Task: estimate the HSE result for SrW2O6 in C2/m.
Answer: lattice parameter a 5.075 Å, lattice constant b 8.804 Å and lattice constant c 5.649 Å

Task: estimate the HSE result for P substituting for N in BaLaNO in #26 (12.5% P-doped).
Answer: lattice parameter a 4.254 Å, lattice constant b 7.385 Å, lattice constant c 6.216 Å, mean dopant-site bond length (CN = 4) 2.885 Å and atomic volume change ΔΩ/Ω0 2.905 %

Q: What does HSE give for BiGaO3 in #8?
A: The lattice parameter a is 5.263 Å, the lattice constant b is 5.231 Å, the lattice constant c is 4.794 Å, the density ρ is 8.234 g/cc, the average distance from each atom to its closest neighbor is 1.948 Å and the average distance from Bi to its 5 nearest neighbors is 2.333 Å.

Q: What does r²SCAN give for Cl substituting for Se (next to 1 Cu and 2 Ga) in CuInGa4Se8 in P-42m (1 in 16)?
A: The lattice parameter a is 5.546 Å, the lattice constant c is 11.43 Å, the mean dopant-site bond length (CN = 3) is 2.604 Å and the atomic volume change ΔΩ/Ω0 is 1.739 %.

Q: What does r²SCAN+D3(BJ) give for Si substituting for Ga (3-fold site) in B3GaN2P2 in #8 (1-in-4 replacement) (remark: doubtful: a label or description may not fit the structure that was computed)?
A: The lattice parameter a is 12.06 Å, the lattice constant b is 2.876 Å and the lattice constant c is 10.04 Å.

Q: What does r²SCAN give for Al substituting for Hg in Cr2HgSe4 in #141 (1-in-4 replacement)?
A: The lattice parameter a is 7.626 Å, the lattice constant c is 10.80 Å, the mean dopant-site bond length (CN = 4) is 2.442 Å and the atomic volume change ΔΩ/Ω0 is -1.071 %.

Q: What does r²SCAN give for Ge substituting for Al (site 1 of 3) in Al6Ni3PtRu2 in #123 (8.33% Ge-doped)?
A: The lattice parameter a is 2.996 Å, the lattice constant c is 17.14 Å, the mean dopant-site bond length (CN = 14) is 2.751 Å and the atomic volume change ΔΩ/Ω0 is 0.491 %.

Q: What does r²SCAN give for Ti substituting for Ta in Mo2Si3Ta2W in #15 (1-in-8 replacement)?
A: The lattice parameter a is 10.98 Å, the lattice constant b is 9.674 Å, the lattice constant c is 5.021 Å, the mean dopant-site bond length (CN = 15) is 2.908 Å and the atomic volume change ΔΩ/Ω0 is -0.268 %.

Task: estimate the GGA-PBEsol result for Pd substituting for Co (12-fold site) in Co9GdSi2 in #141 (1-in-18 replacement).
Answer: lattice parameter a 9.607 Å, lattice constant c 6.200 Å, mean dopant-site bond length (CN = 12) 2.613 Å and atomic volume change ΔΩ/Ω0 1.714 %

Task: estimate the r²SCAN result for Ga substituting for Au (next to 2 In, 4 Mg and 3 Y) in Au3InMg2Y3 in #8 (1-in-9 replacement).
Answer: lattice parameter a 7.665 Å, lattice constant b 13.22 Å, lattice constant c 4.025 Å, mean dopant-site bond length (CN = 9) 2.906 Å and atomic volume change ΔΩ/Ω0 -0.033 %

Task: estimate the r²SCAN result for Ba2S4V in #139.
Answer: lattice parameter a 4.650 Å, lattice constant c 15.96 Å, density ρ 4.367 g/cc, average distance from each atom to its closest neighbor 2.615 Å and closest atom–atom distance 2.325 Å

Task: estimate the GGA-PBEsol result for GaIn2Sb3 in #12.
Answer: lattice parameter a 6.105 Å, lattice constant b 5.930 Å and lattice constant c 17.11 Å